Calculated properties

When the reaction O-[C4H12NSi]* + Hf(NEtMe)4 → O-Hf(NEtMe)3* + [C4H12NSi]NEtMe (Hf(NEtMe)4 = tetrakis(ethylmethylamido)hafnium) at a full inhibitor layer of bis(dimethylamino)dimethylsilane (bound by SiMe2(NMe2)2 + H* → SiC4H12N* + C2H7N; 2.1 per nm²) on amorphous SiO2 with 4.1 OH per nm² (1.45 nm² cell) is calculated with rev-vdW-DF2//r2SCAN+rVV10 (remark: not checked against measurements; an unconfirmed saddle; one patch of a glass that a learned potential made; the slab has a lower form), the apparent activation energy relative to the separated reactants is 1.68 eV and the ΔE‡ (from the adsorbed state) is 2.41 eV.